{"compound": "KBrF₂", "space_group": "R3̄m", "method": "r2SCAN + spin-orbit coupling", "spin splitting of the valence band [meV]": 0.00, "spin-splitting coefficient αVB [eV Å]": 0.00, "spin-orbit-induced spin splitting in the conduction band [meV]": 0.00, "conduction-band spin-splitting coefficient α [eV Å]": 0.00}
{"compound": "C₈H₈N₄S", "space_group": "P1̄", "method": "r2SCAN + spin-orbit coupling", "spin splitting of the valence band [meV]": 0.00, "spin-splitting coefficient αVB [eV Å]": 0.00, "spin-orbit-induced spin splitting in the conduction band [meV]": 0.00, "conduction-band spin-splitting coefficient α [eV Å]": 0.00}
{"compound": "lanthanum titanium oxynitride", "space_group": "P1", "method": "r2SCAN + spin-orbit coupling", "spin splitting of the valence band [meV]": 0.00, "spin-orbit-induced spin splitting in the conduction band [meV]": 0.00}
{"compound": "AgGaI₄O₁₂", "space_group": "P1̄", "method": "r2SCAN + spin-orbit coupling", "spin splitting of the valence band [meV]": 0.00, "spin-splitting coefficient αVB [eV Å]": 0.00, "spin-orbit-induced spin splitting in the conduction band [meV]": 0.00, "conduction-band spin-splitting coefficient α [eV Å]": 0.00}